Calculated properties

With r2SCAN+rVV10, we obtain for the (010) surface of BaZn2O3 (Cmc21) an ionization energy of 4.85 eV. With r²SCAN, we obtain for the (001) face of Li2 O3 Pd1 (C2/m, monoclinic) an ionization energy of 3.83 eV. With r2SCAN+rVV10, we obtain for the (010) face of F11 Hf2 La1 (Ibam, orthorhombic) an ionization energy of 10.31 eV. With r²SCAN, we obtain for the (110) face of Cs2 O3 Pb1 (Cmcm, orthorhombic) an ionization energy of 3.38 eV. Calculations on the (100) face of As1 Sc3 Te3 (I4_132, cubic) with r²SCAN yield an ionization energy of 4.95 eV. Calculations on the (10-10) face of langasite-type Ca3Ga3TaSi2O14 with r²SCAN yield an ionization energy of 6.73 eV. Calculations on the (0001) face of Mg1 Sb2 Te4 (R-3m, rhombohedral) with r2SCAN+rVV10 yield an ionization energy of 4.99 eV. With r²SCAN, we obtain for the (11-2) face of Ce1 O5 Te1 (C2/c, monoclinic) an ionization energy of 7.09 eV. Calculations on the (001) surface of AgIn2AsS2 (I-4m2) with r²SCAN yield an ionization energy of 5.51 eV. Calculations on the (10-11) surface of BaNi2F6 (P-31m) with r2SCAN+U yield an ionization energy of 7.10 eV. With r²SCAN, we obtain for the (100) face of pyrite-type NiAs2 (spin polarisation off) an ionization energy of 4.93 eV. With r²SCAN, we obtain for the (010) face of Be1 Cd3 S4 (Pmn2_1, orthorhombic) an ionization energy of 6.27 eV. With r²SCAN, we obtain for the (10-10) face of B4 MgSe an ionization energy of 6.42 eV. With r²SCAN, we obtain for the (010) surface of AgZnGaSe3 (Cm) an ionization energy of 5.82 eV. With r2SCAN+rVV10, we obtain for the (110) surface of MgHgTe2 (I-42d) an ionization energy of 5.61 eV. Calculations on the (101) face of Ag1 Al1 O4 Zn2 (I-42m, tetragonal) with r²SCAN yield an ionization energy of 5.81 eV. With r²SCAN, we obtain for the (001) face of Al2 S5 Zn2 (C2, monoclinic) an ionization energy of 6.68 eV. Calculations on the (11-20) face of Ba1 Cs2 O6 Te2 (R-3m, rhombohedral) with r²SCAN yield an ionization energy of 5.38 eV. With r²SCAN, we obtain for the (001) face of Ca1 O2 (I4/mmm, tetragonal) an ionization energy of 5.63 eV. Calculations on the (0001) face of Bi4 Ca1 Mg5 (P-3m1, trigonal) with r2SCAN+rVV10 yield an ionization energy of 4.04 eV. Calculations on the (001) face of Cd4 P3 Rb1 (P4/mmm, tetragonal) with r2SCAN+rVV10 yield an ionization energy of 2.37 eV. Calculations on the (100) face of Ga1 O9 Ta3 (Pmc2_1, orthorhombic) with r²SCAN yield an ionization energy of 7.71 eV. With r²SCAN, we obtain for the (10-10) face of B1 O5 P1 Sr1 (P3_121, trigonal) an ionization energy of 7.08 eV. Calculations on the (001) face of S3 Sn1 Zr1 (Pnma, orthorhombic) with r2SCAN+rVV10 yield an ionization energy of 5.74 eV.